Calculated properties

| Compound | Case | Method | Remark | Segregation energy from an interstitial site in bulk Al3Sc (negative if bound) (most stable site) [eV] |
|---|---|---|---|---|
| interstitial B at the coincidence interface of Al3Sc(111) with Si-terminated 3C-SiC(111) | one solute atom per 1.16 nm², matched at 4:13 surface cells, rotated by 13.9°, SiC strained by 4.1% and 4.1% | RPBE | not checked against measurements; an idealized interface, with no sites tried inside the SiC | -0.86 |